[r2SCAN+rVV10] HF adsorbed on F-bearing α-quartz SiO2(0001) (9.7 F per nm²), adsorbed as the whole molecule, 0.70 per square nanometre (remark: not checked against measurements): adsorption energy, defined as E(adsorbate/surface) − E(surface) − E(free adsorbate) = -0.31 eV
[ωB97M-V//ωB97X-D3(BJ)] gaseous WI5, name: tungsten pentaiodide (remark: a ground state's spin is unsure; the ion may have a lower form): cation relaxation energy (E_relaxed − E_neutral geometry) = 0.04 eV
[HISS] O-vacancy defect near the interface of an amorphous Al2O3 film on amorphous SiO2, mixed Al/Si coordination (1 Al, 1 Si), 0.5 Å inside a-SiO2 from interface 1 (remark: one site in one model; a metastable level in HSE06; the same calculation in HSE06 missed its lab check): (+2/+1) charge transition level above the a-Al2O3 VBM = 3.39 eV, (+1/0) charge transition level above the a-Al2O3 VBM = 2.13 eV
[scalar-relativistic r2SCAN] O–S pair (neutral atoms, isolated), lowest electronic state found, unrestricted calculation: N_α − N_β at R = 0.8 Å = 2, N_α − N_β at R = 0.9 Å = 2, N_α − N_β at R = 1 Å = 2, N_α − N_β at R = 1.1 Å = 2, N_α − N_β at R = 1.2 Å = 2, N_α − N_β at R = 1.3 Å = 2
[scalar-relativistic LDA] Be–Os pair (neutral atoms, isolated), b = 0 trajectory on the lowest electronic state found, as a function of relative translational energy (remark: not checked against measurements; lacks spin-orbit coupling, which matters here): distance of closest approach at 1 eV = 1.439 Å, distance of closest approach at 3 eV = 1.372 Å, distance of closest approach at 10 eV = 1.222 Å, distance of closest approach at 30 eV = 1.016 Å, distance of closest approach at 100 eV = 0.782 Å
[DFT (r2SCAN)] diamond cubic Si (Fd-3m), Re on Si's site, in its lowest form at each charge: (0/-1) CTL above the VBM = 0.20 eV, shift per unit pressure of the (0/-1) defect level measured from the valence band edge, E_T − E_V = -9 meV/GPa, d(E_C − E_T)/dp, 0/-1 level = -9 meV/GPa [experiment: Si (Fd-3m): defect level below the conduction band 0.07 eV (single crystal, for Re, acceptor, DLTS)]
[DFT (r2SCAN)] O-vacancy defect near the interface of an amorphous HfO2 film on amorphous InGaZn4O7, 0.1 Å into the amorphous InGaZn4O7 from interface 2, total charge +1, reaction: H in the O vacancy → the vacancy + H on a nearby anion (remark: one path at one site in one model; only H's modes are counted; not checked against measurements): ZPE correction to the forward barrier (H) = -0.073 eV, zero-point vibrational energy (ZPVE) correction to the forward barrier height, deuterium case = -0.052 eV, zero-point energy correction to the reverse barrier for hydrogen = -0.158 eV, ΔE_ZPE,rev (D) = -0.112 eV, ΔE_ZPE (reaction, H) = 0.085 eV, zero-point energy correction to the reaction energy, with deuterium = 0.060 eV
[r2SCAN ΔSCF] InGaZnO4 (amorphous, quench rate = 3 K/ps), Ga atom (with a share of the trapped electrons; neighbours O at 1.86, 1.91 and 1.93 Å; nearest metal Zn at 2.54 Å; 1.45 Å from the defect) at an O vacancy (charge 0; the missing O was bonded to 1 In, 1 Ga and 2 Zn; nearest metals Ga at 1.5 Å, Zn at 1.5 Å, In at 2.2 Å, Zn at 2.5 Å and Zn at 3.6 Å) (remark: not checked against measurements; a learned potential made the glass): Ga 2p binding energy relative to the average for gallium in the defect-free film = -0.48 eV
[LAK on r2SCAN geometries] a-InGaZnO (In:Ga:Zn = 4:1:1), O atom (bonded to 4 In; 2.64 Å from the defect) at an O vacancy holding two H (charge +2; as one H on metal and a hydroxyl; the missing O was bonded to 3 In and 1 Ga; nearest metals In at 2.2 Å, In at 2.2 Å, In at 2.3 Å, Ga at 2.4 Å and In at 3.1 Å) (remark: such values missed their lab check; a learned potential made the glass): electric quadrupole coupling constant C_Q of the O-17 nucleus = -2.03 MHz
[hybrid DFT (HSE06)] Ga/Gd co-substituted wurtzite AlN with cation-site fractions of 8.33% Ga and 8.33% Gd, stress-free, Al40Ga4Gd4N48 SQS supercell, one configuration, monodomain (remark: not checked against measurements): elastic constant C11 = 349 GPa, elastic constant C12 = 137 GPa, elastic constant C13 = 113 GPa, elastic constant C33 = 335 GPa, elastic constant C44 = 101 GPa
[PBEsol on HSE06 geometries] wurtzite AlN (P63mc), interstitial Al, charge 0, spin 1/2, about Cs symmetry, nucleus: Al with 3 N at 1.85 to 2.00 Å and 6 Al at 2.30 to 2.57 Å, part of the defect, 2.3 Å from the atom with the most spin: ²⁷Al quadrupolar coupling constant = -22.1 MHz, integrated spin magnetization in the atom's Voronoi volume = 0.154 electrons
[PBE0-D3(BJ)] gas-phase reaction B(NEt2)3 → BH(NEt2)2 + EtN=CHMe (remark: not checked against measurements): one-step enthalpy of the transition state relative to the reactants at 298 K = 272.4 kJ mol⁻¹, single-step entropy of the transition state relative to the reactants at 298 K and 1 bar = 17 J/(mol K)
[transition-state theory on rev-vdW-DF2//r2SCAN+rVV10] bare TiN(100), reaction SiMe2(tBu)(NMe2) → C8H20NSi* + H* (by C-H scission, on the surface's metal atoms; SiMe2(tBu)(NMe2) = (tert-butyl)(dimethylamino)dimethylsilane), 1.16 nm² cell, gas at 10 Pa (remark: this method missed its lab check on sticking probabilities; with estimated vibrations): Arrhenius E_a of the reaction from the adsorbed state at 250 °C = 1.66 eV, log10 of the forward rate constant from the adsorbed state (s⁻¹) at 250 °C = -3.2, common logarithm of the rate coefficient for the reverse process (per second) at 250 °C = 3.3, log10 of the probability of reaction per gas-surface collision at 250 °C = -15.5
[r2SCAN-D4//ωB97X-D3(BJ)] dissociative ionization of gas-phase HfH3Cl by electron impact to give HfH2Cl⁺ + H + 2e⁻ (remark: not checked against measurements): reaction threshold energy from thermochemistry at 0 K = 10.71 eV
[r2SCAN+rVV10] tetragonal P42/nmc phase of HfO2 with Y on 6.25% of the cation sublattice, 1.56% of O sites vacant for charge compensation and a further 1.56% vacant without compensation, zero stress, one Hf30Y2O62 special quasirandom structure (SQS) (remark: the tetragonal cell is distorted, and is tetragonal only on average): average Bader charge of Y = 2.26 e, average Bader charge of Hf = 2.69 e, average Bader charge of O = -1.38 e
[r2SCAN+rVV10] adsorbed BH3 on clean NiAl(110), adsorbed as the whole molecule, 1.08 per square nanometre: energy cost of deforming the surface to its adsorbed geometry = 0.14 eV, adsorbate strain energy (distortion/interaction analysis) = 1.59 eV, interaction energy (E_int) of the distorted fragments, adsorbate and surface = -3.59 eV, E_ads,nl (nonlocal dispersion part of the adsorption energy) = -0.16 eV, ΔZPVE upon adsorption = 0.07 eV, highest normal-mode wavenumber of the adsorbate in the harmonic approximation = 2552 cm⁻¹